SrZn2Al5 in No. 71, (010) slab, thickness t = 18.3 Å by PBEsol => calculated energy gap 0.00 eV
CaZnIn2N2 in Imma by PBEsol => calculated energy gap 0.00 eV
LaTa2Fe3 in P4/mmm by HISS => calculated energy gap 0.00 eV
MoCoGe in No. 62 by PBEsol => calculated energy gap 0.00 eV